DFT results

[HSE06 on r²SCAN geometries] amorphous mixed oxide of indium, gallium and zinc in the atomic proportions 2:1:3, Zn atom (neighbours O at 1.93, 1.99, 2.14 and 2.36 Å; H at 1.77 Å; nearest metal Zn at 2.88 Å; 1.77 Å from the defect) at an O vacancy holding one H (charge +1; as H on metal; the missing O was bonded to 2 In and 1 Zn; nearest metals Zn at 1.8 Å, In at 2.0 Å, In at 2.3 Å, In at 3.3 Å and Zn at 3.5 Å) (remark: such values missed their lab check; a learned potential made the glass): electric quadrupole interaction constant C_Q(⁶⁷Zn) = -19.8 MHz, EFG tensor asymmetry = 0.58
[HSE06 on r²SCAN geometries] a-In-Zn-O (cation ratio In:Zn = 1:3), Zn atom (bonded to 4 O at 1.94 to 2.02 Å), defect-free, quenched sample 1 (remark: such values missed their lab check; a learned potential made the glass): electric quadrupole interaction constant C_Q(⁶⁷Zn) = 16.2 MHz
[DFT-r2SCAN] a-InGaZnO4 at a low density of 5.24 g/cm³, Zn atom (bonded to 4 O; to 5 O without the defect; 2.42 Å from the defect) at an O vacancy holding two H (charge 0; as two H on metals; the missing O was bonded to 2 In and 2 Zn; nearest metals Zn at 2.1 Å, In at 2.2 Å, Zn at 2.6 Å, In at 3.2 Å and Ga at 3.4 Å) (remark: such values missed their lab check; a learned potential made the glass; includes a lasting rearrangement of the glass): electric quadrupole interaction constant C_Q(⁶⁷Zn) = 34.1 MHz, EFG tensor asymmetry = 0.24
[r²SCAN with semicore states] amorphous mixed oxide of indium, gallium and zinc in the atomic proportions 1:3:6, Zn atom (bonded to 4 O at 1.91 to 2.11 Å), defect-free, quenched sample 4 (remark: such values missed their lab check; a learned potential made the glass): electric quadrupole interaction constant C_Q(⁶⁷Zn) = 37.7 MHz
[DFT-r2SCAN] amorphous In-Ga-Zn oxide (In:Ga:Zn = 5:1:6), Zn atom (bonded to 4 O; 3.44 Å from the defect) at interstitial H (charge -1; as H on metal; nearest metals Zn at 1.7 Å, In at 2.0 Å, In at 2.6 Å, Zn at 3.0 Å and Ga at 3.1 Å) (remark: such values missed their lab check; a learned potential made the glass; usually not the lowest form at this charge): electric quadrupole interaction constant C_Q(⁶⁷Zn) = -16.9 MHz, EFG tensor asymmetry = 0.69
[LAK on r²SCAN geometries] amorphous In-Ga-Zn oxide (In:Ga:Zn = 10:1:1), Zn atom (bonded to 4 O at 1.98 to 2.15 Å), defect-free, quenched sample 1 (remark: such values missed their lab check; a learned potential made the glass): electric quadrupole interaction constant C_Q(⁶⁷Zn) = 25.1 MHz
[HSE06 on r²SCAN geometries] amorphous In-Ga-Zn oxide (In:Ga:Zn = 4:2:3), Zn atom (bonded to 4 O; 3.62 Å from the defect) at an O vacancy (charge 0; the missing O was bonded to 3 In and 1 Zn; nearest metals In at 1.8 Å, Zn at 1.8 Å, In at 2.5 Å, In at 3.1 Å and Zn at 3.6 Å) (remark: such values missed their lab check; a learned potential made the glass): electric quadrupole interaction constant C_Q(⁶⁷Zn) = -23.5 MHz
[HSE06 on r²SCAN geometries] amorphous In-Ga-Zn oxide (In:Ga:Zn = 1:1:2), Zn atom (bonded to 4 O; 2.30 Å from the defect) at interstitial H (charge +1; as a hydroxyl; nearest metals Zn at 2.3 Å, Zn at 2.5 Å, Ga at 2.5 Å, In at 2.9 Å and Ga at 3.0 Å) (remark: such values missed their lab check; a learned potential made the glass; the sign means little, as η is near 1): electric quadrupole interaction constant C_Q(⁶⁷Zn) = 12.8 MHz
[DFT-r2SCAN] a-Ga-Zn-O (cation ratio Ga:Zn = 1:1), Zn atom (bonded to 5 O; 3.95 Å from the defect) at an O vacancy (charge 0; the missing O was bonded to 1 Ga and 3 Zn; nearest metals Zn at 1.5 Å, Ga at 1.7 Å, Zn at 1.8 Å, Zn at 2.5 Å and Ga at 3.3 Å) (remark: such values missed their lab check; a learned potential made the glass): electric quadrupole interaction constant C_Q(⁶⁷Zn) = -10.0 MHz, EFG tensor asymmetry = 0.28
[LAK on r²SCAN geometries] a-Ga-Zn-O (cation ratio Ga:Zn = 1:2), Zn atom (bonded to 4 O; 3.46 Å from the defect) at an O vacancy holding one H (charge -1; as H on metal; the missing O was bonded to 2 Ga and 1 Zn; nearest metals Ga at 1.6 Å, Ga at 1.7 Å, Zn at 2.1 Å, Zn at 2.6 Å and Zn at 3.5 Å) (remark: such values missed their lab check; a learned potential made the glass; metals trap two of the electrons, and in HSE06 such forms are almost never as stable as charge +1): electric quadrupole interaction constant C_Q(⁶⁷Zn) = -24.0 MHz
[r²SCAN with semicore states] amorphous mixed oxide of indium, gallium and zinc in the atomic proportions 3:1:2, Zn atom (bonded to 4 O at 1.89 to 2.02 Å), defect-free, quenched sample 1 (remark: such values missed their lab check; a learned potential made the glass): electric quadrupole interaction constant C_Q(⁶⁷Zn) = 17.8 MHz
[LAK on r²SCAN geometries] amorphous mixed oxide of indium, gallium and zinc in the atomic proportions 1:4:1, Zn atom (bonded to 5 O; 3.82 Å from the defect) at an O vacancy holding two H (charge +2; as one H on metal and a hydroxyl; the missing O was bonded to 3 Ga; nearest metals Ga at 1.8 Å, Ga at 2.4 Å, Ga at 2.8 Å, Ga at 2.9 Å and Ga at 3.1 Å) (remark: such values missed their lab check; a learned potential made the glass): electric quadrupole interaction constant C_Q(⁶⁷Zn) = -5.9 MHz
[HSE06 on r²SCAN geometries] amorphous mixed oxide of indium, gallium and zinc in the atomic proportions 3:2:1, Zn atom (bonded to 4 O and 1 H; to 5 O without the defect; 2.03 Å from the defect) at an O vacancy holding two H (charge 0; as two H on metals; the missing O was bonded to 2 In and 1 Zn; nearest metals In at 2.0 Å, Zn at 2.3 Å, In at 2.4 Å, Ga at 2.8 Å and Ga at 3.4 Å) (remark: such values missed their lab check; a learned potential made the glass): electric quadrupole interaction constant C_Q(⁶⁷Zn) = 24.2 MHz
[DFT-r2SCAN] amorphous In-Zn oxide (In:Zn = 1:2), Zn atom (bonded to 4 O; 2.35 Å from the defect) at interstitial H (charge +1; as a hydroxyl; nearest metals Zn at 2.3 Å, Zn at 2.4 Å, In at 2.4 Å, Zn at 2.4 Å and In at 2.8 Å) (remark: such values missed their lab check; a learned potential made the glass): electric quadrupole interaction constant C_Q(⁶⁷Zn) = 23.6 MHz, EFG tensor asymmetry = 0.32
[LAK on r²SCAN geometries] amorphous In-Ga-Zn oxide (In:Ga:Zn = 5:1:3), Zn atom (bonded to 4 O at 1.92 to 2.00 Å), defect-free, quenched sample 3 (remark: such values missed their lab check; a learned potential made the glass): electric quadrupole interaction constant C_Q(⁶⁷Zn) = 16.5 MHz
[HSE06 on r²SCAN geometries] a-Ga-Zn-O (cation ratio Ga:Zn = 1:5), Zn atom (bonded to 3 O; to 4 O without the defect; 1.70 Å from the defect) at an O vacancy (charge 0; the missing O was bonded to 4 Zn; nearest metals Zn at 1.6 Å, Zn at 1.7 Å, Zn at 1.7 Å, Zn at 1.9 Å and Zn at 3.7 Å) (remark: such values missed their lab check; a learned potential made the glass; the sign means little, as η is near 1): electric quadrupole interaction constant C_Q(⁶⁷Zn) = 16.6 MHz